Calculated properties

β-silicon nitride, nearest-neighbor H<sub>i</sub>–Mg<sub>Si</sub> pair, total magnetic moment 1 μB for q = 0 and 0 μB for q = -1, metastable configuration at q = 0
functional: HISS
remark: from an extrapolated curve; such barriers missed their lab check, and real ones can be far lower
classical capture barrier from the configuration-coordinate curves (hole capture at charge -1): 0.00 eV
Marcus capture barrier (hole capture at charge -1): 0.00 eV

silicon-I, nearest-neighbor Ni<sub>i</sub>–Sn<sub>Si</sub> pair, μ<sub>tot</sub>(q = +1) = 1 μB, μ<sub>tot</sub>(q = 0) = 0 μB
functional: DFT (r2SCAN)
remark: the pair isn't bound at some charges; one charge would lose its carrier to a band; depends on the cell's size; such barriers missed their lab check, and real ones can be far lower
classical capture barrier from the configuration-coordinate curves (hole capture at charge 0): 0.06 eV
Marcus capture barrier (hole capture at charge 0): 0.06 eV

alpha-gallium(III) nitride, nearest-neighbor Vac<sub>Ga</sub>–Al<sub>Ga</sub> pair, μ<sub>tot</sub>(q = -1) = 2 μB, μ<sub>tot</sub>(q = -2) = 1 μB
functional: hybrid DFT (HSE06)
remark: the carrier changes its orbital on the way; from an extrapolated curve; such barriers missed their lab check, and real ones can be far lower
classical capture barrier from the configuration-coordinate curves (hole capture at charge -2): 1.22 eV

ordered Hf<sub>0.5</sub>Zr<sub>0.5</sub>O<sub>2</sub> (Pc), nearest-neighbor H<sub>i</sub>–Ta<sub>Hf</sub> pair, total magnetic moment 0 μB for q = 0 and 1 μB for q = -1, metastable configuration at q = -1
functional: DFT (r2SCAN)
remark: from an extrapolated curve; such barriers missed their lab check, and real ones can be far lower
classical capture barrier from the configuration-coordinate curves (electron capture at charge 0): 0.03 eV
Marcus capture barrier (electron capture at charge 0): 0.04 eV

MgO (Fm-3m), Zr on Mg's site, net spin 1 μB at charge +1 and 2 μB at charge 0
functional: HISS
remark: the carrier changes its orbital on the way; from an extrapolated curve; such barriers missed their lab check, and real ones can be far lower
classical capture barrier from the configuration-coordinate curves (electron capture at charge +1): 0.00 eV

B4 ZnO, technetium on the zinc site, net spin moment: 3 μB for charge +2, 4 μB for charge +1, metastable defect configuration for charge +2
functional: DFT (r2SCAN)
remark: from an extrapolated curve; such barriers missed their lab check, and real ones can be far lower
classical capture barrier from the configuration-coordinate curves (electron capture at charge +2): 0.19 eV
Marcus capture barrier (electron capture at charge +2): 0.18 eV
Marcus capture barrier (hole capture at charge +1): 0.01 eV

4H-SiC (P63mc), Al on C's site, on the hexagonal site of C, net spin 1 μB at charge 0 and 0 μB at charge -1, in a metastable form at charge -1
functional: HISS
remark: the same atoms are lower as another defect; such barriers missed their lab check, and real ones can be far lower
classical capture barrier from the configuration-coordinate curves (electron capture at charge 0): 0.83 eV
Marcus capture barrier (electron capture at charge 0): 0.78 eV
Marcus capture barrier (hole capture at charge -1): 1.80 eV

w-aluminum nitride, nearest-neighbor Vac<sub>Al</sub>–Si<sub>Al</sub> pair, total magnetic moment 1 μB for q = -1 and 0 μB for q = -2, metastable configuration at q = -1
functional: HISS
remark: from an extrapolated curve; such barriers missed their lab check, and real ones can be far lower
classical capture barrier from the configuration-coordinate curves (hole capture at charge -2): 1.40 eV

monoclinic HfO2 (P21/c), La on Hf's site next to interstitial Cu, net spin 0 μB at charge 0 and 1 μB at charge -1, in a metastable form at charge 0
functional: HISS
remark: one charge is never the lowest (negative U); from an extrapolated curve; such barriers missed their lab check, and real ones can be far lower
classical capture barrier from the configuration-coordinate curves (electron capture at charge 0): 0.07 eV
Marcus capture barrier (electron capture at charge 0): 0.08 eV

anatase titania (I4<sub>1</sub>/amd), point defect N<sub>O</sub>, total magnetic moment 2 μB for q = +3 and 1 μB for q = +2, metastable configuration at q = +2
functional: DFT (r2SCAN)
remark: one charge is never the lowest (negative U); such barriers missed their lab check, and real ones can be far lower
classical capture barrier from the configuration-coordinate curves (electron capture at charge +3): 0.00 eV
Marcus capture barrier (electron capture at charge +3): 0.00 eV

alpha-aluminum oxide (R-3c), nearest-neighbor H<sub>i</sub>–Mg<sub>Al</sub> pair, total magnetic moment 1 μB for q = -1 and 0 μB for q = -2, metastable configuration at q = -1
functional: hybrid DFT (HSE06)
remark: one charge is never the lowest (negative U); the pair isn't bound at some charges; such barriers missed their lab check, and real ones can be far lower
classical capture barrier from the configuration-coordinate curves (electron capture at charge -1): 0.02 eV
Marcus capture barrier (electron capture at charge -1): 0.01 eV
Marcus capture barrier (hole capture at charge -2): 0.79 eV

sphalerite (zinc sulphide), point defect N<sub>S</sub>, μ<sub>tot</sub>(q = +1) = 0 μB, μ<sub>tot</sub>(q = 0) = 1 μB
functional: DD-r²SCAN
remark: it has rearranged away from the named sites; one vibration describes it poorly; such barriers missed their lab check, and real ones can be far lower
classical capture barrier from the configuration-coordinate curves (hole capture at charge 0): 0.98 eV